{"formula": "TaMg2N3", "sg": "C2/m, no. 12", "case": "Al substituting for Mg (AlMg), 2d site at (0, 0.5, 0.5), at the chemical potential limit giving the lowest defect formation energy", "xc": "r²SCAN with HSE06 band edges", "formation energy with Fermi level at valence band top (charge +1) [eV]": -1.04, "formation energy with Fermi level at valence band top (charge 0) [eV]": 1.09}
{"formula": "Al4GeO8", "sg": "C2/m, no. 12", "case": "Ga substituting for Ge (GaGe), in the growth regime where the defect forms most readily", "xc": "r²SCAN with HSE06 band edges", "remark": "further charges may be stable", "formation energy with Fermi level at valence band top (charge +1) [eV]": 2.34, "formation energy with Fermi level at valence band top (charge 0) [eV]": 1.39, "formation energy with Fermi level at valence band top (charge -1) [eV]": 3.17}
{"formula": "GeSiO4", "sg": "P3121", "case": "Al on Si's site, in the growth that favours it most", "xc": "r²SCAN with HSE06 band edges", "remark": "further charges may be stable", "formation energy with Fermi level at valence band top (charge 0) [eV]": 1.86, "formation energy with Fermi level at valence band top (charge -1) [eV]": 4.25}
{"formula": "YCoO3", "sg": "Pnma", "case": "interstitial H, in equilibrium with the phases into which the crystal would decompose", "xc": "r²SCAN with HSE06 band edges", "remark": "further charges may be stable", "formation energy with Fermi level at valence band top (charge +1) [eV]": -0.62}
{"formula": "BiTa7O19", "sg": "P-6c2", "case": "Ta vacancy, site 2c at 1/3 2/3 0, in the growth that favours it most", "xc": "r²SCAN with HSE06 band edges", "formation energy with Fermi level at valence band top (charge +3) [eV]": 4.58, "formation energy with Fermi level at valence band top (charge 0) [eV]": 7.34, "formation energy with Fermi level at valence band top (charge -1) [eV]": 8.60, "formation energy with Fermi level at valence band top (charge -5) [eV]": 15.09}
{"formula": "TaLiF6", "sg": "R-3, no. 148", "case": "Ta-on-Li antisite defect (TaLi), in the growth regime where the defect forms most readily", "xc": "r²SCAN with HSE06 band edges", "formation energy with Fermi level at valence band top (charge +5) [eV]": -19.52, "formation energy with Fermi level at valence band top (charge +4) [eV]": -19.94, "formation energy with Fermi level at valence band top (charge +3) [eV]": -15.71, "formation energy with Fermi level at valence band top (charge +2) [eV]": -10.28, "formation energy with Fermi level at valence band top (charge +1) [eV]": -3.70, "formation energy with Fermi level at valence band top (charge 0) [eV]": 3.35}
{"formula": "tetradymite-type Sb2Te2Se", "sg": "R-3m, no. 166", "case": "Se-on-Sb antisite defect (SeSb), in the growth regime where the defect forms most readily", "xc": "r²SCAN+rVV10 with HSE06 band edges", "formation energy with Fermi level at valence band top (charge +1) [eV]": 1.29, "formation energy with Fermi level at valence band top (charge 0) [eV]": 1.19, "formation energy with Fermi level at valence band top (charge -1) [eV]": 1.19}
{"formula": "BaSe3", "sg": "P-421m", "case": "interstitial H, in the growth that favours it most", "xc": "r²SCAN+rVV10 with HSE06 band edges", "remark": "further charges may be stable", "formation energy with Fermi level at valence band top (charge +1) [eV]": 0.60, "formation energy with Fermi level at valence band top (charge 0) [eV]": 1.67, "formation energy with Fermi level at valence band top (charge -1) [eV]": 2.62}
{"formula": "MgZnSe2", "sg": "I-42d", "case": "interstitial H, in the growth that favours it most", "xc": "r²SCAN+rVV10 with HSE06 band edges", "formation energy with Fermi level at valence band top (charge +1) [eV]": 0.45, "formation energy with Fermi level at valence band top (charge -1) [eV]": 3.93}
{"formula": "RbSn2P3O12", "sg": "R-3, no. 148", "case": "F substituting for O (FO), Wyckoff position 18f (0.03, 0.83, 0.1), at the chemical potential limit most favorable to the defect", "xc": "r²SCAN with HSE06 band edges", "formation energy with Fermi level at valence band top (charge +1) [eV]": -2.63, "formation energy with Fermi level at valence band top (charge 0) [eV]": 1.90, "formation energy with Fermi level at valence band top (charge -1) [eV]": 6.44}
{"formula": "InF3", "sg": "R-3c, no. 167", "case": "F monovacancy (VF), in the growth regime where the defect forms most readily", "xc": "r²SCAN with HSE06 band edges", "formation energy with Fermi level at valence band top (charge +1) [eV]": -3.99, "formation energy with Fermi level at valence band top (charge 0) [eV]": 1.52, "formation energy with Fermi level at valence band top (charge -1) [eV]": 6.69}
{"formula": "ordered In0.5Al0.5As", "sg": "R3m, no. 160", "case": "As-on-Al antisite defect (AsAl), in the growth regime where the defect forms most readily", "xc": "r²SCAN+rVV10 with HSE06 band edges", "formation energy with Fermi level at valence band top (charge +2) [eV]": 0.83, "formation energy with Fermi level at valence band top (charge +1) [eV]": 0.91, "formation energy with Fermi level at valence band top (charge 0) [eV]": 1.40, "formation energy with Fermi level at valence band top (charge -1) [eV]": 3.04, "formation energy with Fermi level at valence band top (charge -2) [eV]": 4.62}
{"formula": "tetradymite-type Bi2Te2Se", "sg": "R-3m, no. 166", "case": "Sn substituting for Bi (SnBi), in the growth regime where the defect forms most readily", "xc": "r²SCAN+rVV10 with HSE06 band edges", "formation energy with Fermi level at valence band top (charge -1) [eV]": 0.57}
{"formula": "PbC12N4H10Br2", "sg": "P-1, no. 2", "case": "P substituting for N (PN), Wyckoff position 2i (0.49, 0.56, 0.47), chemical potentials set by the decomposition products", "xc": "r²SCAN+rVV10 with HSE06 band edges", "formation energy with Fermi level at valence band top (charge 0) [eV]": 1.38, "formation energy with Fermi level at valence band top (charge -1) [eV]": 3.96}
{"formula": "Rb2Cd(SeO3)2", "sg": "R-3m", "case": "F on O's site, in the growth that favours it most", "xc": "r²SCAN with HSE06 band edges", "formation energy with Fermi level at valence band top (charge +1) [eV]": -1.20, "formation energy with Fermi level at valence band top (charge 0) [eV]": 1.30, "formation energy with Fermi level at valence band top (charge -1) [eV]": 4.83}
{"formula": "rock-salt PbTe", "sg": "Fm-3m, no. 225", "case": "H interstitial (H_i), in the growth regime where the defect forms most readily", "xc": "r²SCAN+rVV10 with HSE06 band edges", "formation energy with Fermi level at valence band top (charge +1) [eV]": 1.25, "formation energy with Fermi level at valence band top (charge -1) [eV]": 2.82}